| Formula | Space group | System | Functional | Calculated band gap [eV] | experiment |
|---|---|---|---|---|---|
| MnPdTe2 | R3m | sheet, 1 layer | DFT-LDA | 0.00 | - |
| rubidium lithium rhodium hydride Rb₂LiRhH₆ | P3̄m1, #164 | (112̄0) face, d_slab = 5.9 Å | HSE | 3.73 | - |
| cesium silver chloride Cs₂AgCl₇ | I4/mmm, #139 | (0 1 0) face, d_slab = 11.3 Å | HSE | 1.76 | - |
| Ta₂AuAl intermetallic | P4mm, #99 | - | HSEsol | 0.00 | - |
| TaV2N | C2/m | - | HSE | 0.00 | - |
| Sc₃SiN | - | slab model of the (100) surface, ca. 9 Å thick, in the ordered crystal's own setting, outermost Sc sites occupied by Ga | HSE | 0.00 | - |
| LiCrGe₂O₆ (0 0 1) surface | C2/c, #15 | d_slab = 10.2 Å | HISS | 3.88 | - |
| silver cadmium gallium selenide AgCd₂GaSe₄ | Cm, #8 | (0 1 0) face, d_slab = 4.2 Å | GGA-PBEsol | 1.82 | bulk AgCd2GaSe4 (phase not stated): band gap = 1.7 eV (293 K, approximate value) |